V<sub>4</sub>BiAgO<sub>12</sub> (P-1, No. 2), uniaxially strained by +1.5% along [010] / PET-OMAD-S (machine-learned potential) / volume 15 Å3/atom
ordered Ba<sub>0.5</sub>Ca<sub>0.5</sub>CrO<sub>3</sub> (P4/mmm, No. 123) / MACE-MPA-0 (machine-learned potential) (remark: not the ground state) / Hill-averaged shear modulus G<sub>H</sub> 64.71 GPa / E<sub>VRH</sub> 168.4 GPa / elastic stiffness c11 207.8 GPa / elastic stiffness c12 118.8 GPa / elastic stiffness c13 100.7 GPa / elastic stiffness c33 214.4 GPa
HfGeO<sub>4</sub> (I-4m2, No. 119) / HSEsol / computed E<sub>g</sub> (direct) 4.844 eV
MgNaPO<sub>3</sub> (Cmcm, No. 63) / r2SCAN (remark: doubtful) / density of states within about 0.4 eV of the Fermi energy 0.624 states/eV per atom